First-principles data

According to DFT-r2SCAN, orthorhombic GaZn3OF7 (Imm2) has an E_ST(h⁺) of 1.25 eV and a self-trapped hole (STH) level above E_v of 2.70 eV.

According to r2SCAN+rVV10, monoclinic Al2Ag2Te3Se (C2) (remark: no self-trapped carrier was found) has an E_ST(h⁺) of 0.00 eV.

According to DFT-r2SCAN, MgBe7Si8N16 (P1) has an E_ST(h⁺) of 0.53 eV and a self-trapped hole (STH) level above E_v of 1.46 eV.

According to DFT-r2SCAN, tetragonal TiGe2O6 (P42/mnm) has an E_ST(h⁺) of 0.03 eV and a self-trapped hole (STH) level above E_v of 0.72 eV.

At the DFT-r2SCAN level, triclinic Li3Cu(SO4)2·2H2O (P1) shows an E_ST(h⁺) of 1.35 eV and a self-trapped hole (STH) level above E_v of 2.76 eV.

According to DFT-r2SCAN, monoclinic Si22BAsO48 (C2) has an E_ST(h⁺) of 1.06 eV and a self-trapped hole (STH) level above E_v of 2.44 eV.

According to DFT-r2SCAN, orthorhombic V2TeO7 (P212121) has an E_ST(h⁺) of 1.01 eV and a self-trapped hole (STH) level above E_v of 2.44 eV.

At the DFT-r2SCAN level, low quartz (silica) shows an E_ST(h⁺) of 0.68 eV and a self-trapped hole (STH) level above E_v of 2.07 eV.

At the r2SCAN+rVV10 level, orthorhombic SiOS (Pnma) shows an E_ST(h⁺) of 0.26 eV and a self-trapped hole (STH) level above E_v of 0.86 eV.

According to DFT-r2SCAN, Mg3V2O8 (Cmce) has an E_ST(h⁺) of 0.60 eV and a self-trapped hole (STH) level above E_v of 1.73 eV.

At the DFT-r2SCAN level, tetragonal ZrPb2O4 (P42/mbc) shows an E_ST(h⁺) of 0.22 eV and a self-trapped hole (STH) level above E_v of 0.96 eV.

At the DFT-r2SCAN level, orthorhombic Ta2Zn2NF11 (Cmmm) shows an E_ST(h⁺) of 1.51 eV and a self-trapped hole (STH) level above E_v of 3.08 eV.

At the r2SCAN+rVV10 level, triclinic K2SbAsF10 (P1) shows an E_ST(h⁺) of 1.59 eV and a self-trapped hole (STH) level above E_v of 3.31 eV.

At the DFT-r2SCAN level, orthorhombic lithium carbide (Immm) shows an E_ST(h⁺) of 0.43 eV and a self-trapped hole (STH) level above E_v of 1.08 eV.

According to r2SCAN+rVV10, KY(C2O4)2·4H2O (I41/a) has an E_ST(h⁺) of 1.53 eV and a self-trapped hole (STH) level above E_v of 3.82 eV.

According to DFT-r2SCAN, orthorhombic calcium metatantalate (Pmc21) has an E_ST(h⁺) of 0.75 eV and a self-trapped hole (STH) level above E_v of 1.96 eV.

At the r2SCAN+rVV10 level, B4O3N2 (Cmcm) (remark: no self-trapped carrier was found) shows an E_ST(h⁺) of 0.00 eV.

At the DFT-r2SCAN level, cubic Be6SiCl4F12 (I-43m) shows an E_ST(h⁺) of 0.83 eV and a self-trapped hole (STH) level above E_v of 2.41 eV.

According to DFT-r2SCAN, monoclinic Sc3CH3F8 (Cm) has an E_ST(h⁺) of 1.41 eV and a self-trapped hole (STH) level above E_v of 2.81 eV.

According to r2SCAN+rVV10, rhombohedral TiGeF6 (R3) has an E_ST(h⁺) of 1.82 eV and a self-trapped hole (STH) level above E_v of 3.29 eV.

At the DFT-r2SCAN level, Mg11Ga18S36 (P1) shows an E_ST(h⁺) of 1.02 eV and a self-trapped hole (STH) level above E_v of 2.12 eV.

At the DFT-r2SCAN level, monoclinic K2BaO4 (C2/m) shows an E_ST(h⁺) of 0.96 eV and a self-trapped hole (STH) level above E_v of 2.21 eV.

According to DFT-r2SCAN, Na4Li2(O2)(SO4)2 (I4/mmm) has an E_ST(h⁺) of 1.62 eV and a self-trapped hole (STH) level above E_v of 3.35 eV.

At the r2SCAN+rVV10 level, CsRb(SH)(SeH) (P21) shows an E_ST(h⁺) of 0.85 eV and a self-trapped hole (STH) level above E_v of 2.27 eV.

According to DFT-r2SCAN, hexagonal strontium oxide (P63/mmc) has an E_ST(h⁺) of 0.22 eV and a self-trapped hole (STH) level above E_v of 1.01 eV.

According to DFT-r2SCAN, triclinic Dy16O25 (P1) has an E_ST(h⁺) of 1.21 eV and a self-trapped hole (STH) level above E_v of 2.65 eV.

At the DFT-r2SCAN level, tetragonal Be2Si3CN4 (P-4m2) (remark: no self-trapped carrier was found) shows an E_ST(h⁺) of 0.00 eV.

At the r2SCAN+rVV10 level, triclinic N3H12KSn4F12 (P1) shows an E_ST(h⁺) of 1.53 eV and a self-trapped hole (STH) level above E_v of 3.42 eV.

According to DFT-r2SCAN, Y7CdF23 (Pm) has an E_ST(h⁺) of 1.68 eV and a self-trapped hole (STH) level above E_v of 3.72 eV.

According to DFT-r2SCAN, LiBa2IO6 (Fm-3m) has an E_ST(h⁺) of 0.54 eV and a self-trapped hole (STH) level above E_v of 1.93 eV.

At the DFT-r2SCAN level, MgZn3(NH2)4F4 (P1) shows an E_ST(h⁺) of 1.26 eV and a self-trapped hole (STH) level above E_v of 3.79 eV.

At the DFT-r2SCAN level, cubic BaF2 (Fm-3m) shows an E_ST(h⁺) of 1.61 eV and a self-trapped hole (STH) level above E_v of 4.54 eV.